Q: What does r2SCAN ΔSCF on r2SCAN+rVV10 geometries give for a Cl atom (bonded to Ta; one of 4 alike) of intact adsorbed TaCl5 on O/TiN(111) (1 ML in bulk-continuation N sites, 1/3 of the O present as OH) (adsorption density 1.08 nm⁻²) (remark: not checked against measurements; an idealized termination; a bond of the surface opens)?
A: The core-level Cl 2p3/2 binding-energy shift (relative to Cl bonded to Ta in gaseous TaCl5, a mean over 5 such atoms, after adding the adsorbate-free surface's work function) is -3.60 eV, the initial-state part of the Cl 2p3/2 shift (relative to Cl bonded to Ta in gaseous TaCl5, a mean over 5 such atoms, after adding the adsorbate-free surface's work function) is -1.33 eV and the final-state (screening) part of the Cl 2p3/2 shift (relative to Cl bonded to Ta in gaseous TaCl5, a mean over 5 such atoms, after adding the adsorbate-free surface's work function) is -2.27 eV.

Task: estimate the PBEsol ΔSCF on r2SCAN+rVV10 geometries result for a Cl atom (bonded to Hf; one of 2 alike) of intact adsorbed HfCl4 on β-Si3N4 (10-10) surface without adsorbates (adsorption density 0.76 nm⁻²) (remark: not checked against measurements; partly dissociated, with a bond stretched by over 18%; at best metastable, as a reacted form is lower).
Answer: core-level Cl 2p3/2 binding-energy shift (relative to Cl bonded to Hf in gaseous HfCl4) -1.03 eV

Q: What does r2SCAN ΔSCF on r2SCAN+rVV10 geometries give for a Cl atom (bonded to Si, and to Ga of the surface; Cl-Si 2.13 Å, Cl-surface Ga 2.53 Å; one of 2 alike) of intact adsorbed Si2Cl6 on GaN(10-10) (clean surface) (adsorption density 1.01 nm⁻²) (remark: not checked against measurements; partly dissociated, with a bond stretched by over 18%; at best metastable, as a reacted form is lower)?
A: The core-level Cl 2p3/2 binding-energy shift (relative to Cl bonded to Si in gaseous Si2Cl6) is -1.07 eV, the initial-state part of the Cl 2p3/2 shift (relative to Cl bonded to Si in gaseous Si2Cl6) is 0.60 eV and the final-state (screening) part of the Cl 2p3/2 shift (relative to Cl bonded to Si in gaseous Si2Cl6) is -1.67 eV.

Task: estimate the r2SCAN ΔSCF on r2SCAN+rVV10 geometries result for a Cl atom (in AlCl2; bonded to Al, and to Hf of the surface; accepting an H bond from O) of reacted AlCl3 (split into AlCl2 (on Hf and O) and Cl (on Hf)) on surface-hydroxylated m-HfO2(001) (7.6 OH_br/nm²) (adsorption density 0.95 nm⁻²) (remark: not checked against measurements; other products may be lower).
Answer: core-level Cl 2p3/2 binding-energy shift (relative to Cl bonded to Al in gaseous AlCl3) -2.53 eV, initial-state part of the Cl 2p3/2 shift (relative to Cl bonded to Al in gaseous AlCl3) -1.01 eV and final-state (screening) part of the Cl 2p3/2 shift (relative to Cl bonded to Al in gaseous AlCl3) -1.52 eV

Task: estimate the PBEsol ΔSCF on r2SCAN+rVV10 geometries result for a Cl atom (bonded to H, and to Ti of the surface; donating an H bond to O) of intact adsorbed HCl on bare TiO2 anatase (101) surface (adsorption density 0.86 nm⁻²) (remark: not checked against measurements).
Answer: core-level Cl 2p3/2 binding-energy shift (relative to Cl bonded to H in gaseous HCl) -1.87 eV

Task: estimate the r2SCAN ΔSCF on r2SCAN+rVV10 geometries result for a Cl atom (bonded to Al of the surface) of reacted HfCl4 (split into Cl3Hf (on F) and Cl (on Al)) on fluorinated α-Al2O3(1-102), with 8.2 terminal F and 8.2 bridging F per nm² (coverage 0.82 per nm²) (remark: not checked against measurements; the surface is metastable, as it has a lower form; other products may be lower).
Answer: core-level Cl 2p3/2 binding-energy shift (relative to Cl bonded to Hf in gaseous HfCl4) 1.72 eV, initial-state part of the Cl 2p3/2 shift (relative to Cl bonded to Hf in gaseous HfCl4) 1.92 eV and final-state (screening) part of the Cl 2p3/2 shift (relative to Cl bonded to Hf in gaseous HfCl4) -0.20 eV

Q: What does PBEsol ΔSCF on r2SCAN+rVV10 geometries give for a Cl atom (in Cl3MoO; bonded to Mo; one of 2 alike) of reacted MoOCl4 (split into Cl3MoO (on Ir and O) and Cl (on Ir)) on Ir(111)-(2×2)-O (θ = 1/4, fcc sites) (adsorption density 0.98 nm⁻²) (remark: not checked against measurements; other products may be lower)?
A: The core-level Cl 2p3/2 binding-energy shift (relative to Cl bonded to Mo in gaseous MoOCl4, after adding the adsorbate-free surface's work function) is -2.16 eV.

Q: What does r2SCAN ΔSCF on r2SCAN+rVV10 geometries give for a Cl atom (in ClMoO2; bonded to Mo, and to Cu of the surface) of the adsorbed product of the step MoO2Cl2 → MoO2Cl* + Cl* on clean Cu(110) (adsorption density 0.93 nm⁻²) (remark: not checked against measurements; not fully relaxed in its magnetic state; the product may have lower forms)?
A: The core-level Cl 2p3/2 binding-energy shift (relative to Cl bonded to Mo in gaseous MoO2Cl2, after adding the adsorbate-free surface's work function) is -3.12 eV, the initial-state part of the Cl 2p3/2 shift (relative to Cl bonded to Mo in gaseous MoO2Cl2, after adding the adsorbate-free surface's work function) is -0.36 eV and the final-state (screening) part of the Cl 2p3/2 shift (relative to Cl bonded to Mo in gaseous MoO2Cl2, after adding the adsorbate-free surface's work function) is -2.76 eV.